[r2SCAN+rVV10] clean cubic TaN(100) in a distorted geometry, surface N atom (bonded to 4 Ta, and to Si of the adsorbate; 0.6 Å below the adsorbate-free surface's top heavy atom) beside reacted SiCl2 (split into ClSi (on N and Ta) and Cl (on Ta)), coverage 0.65 per nm² (remark: the thin slab distorts; the surface is metastable, as it has a lower form; includes a rearrangement of the slab; other products may be lower): shortest N-Ta bond distance = 2.11 Å, longest N-Ta bond distance = 2.60 Å, substrate–adsorbate bond distance d(N–Si) = 1.81 Å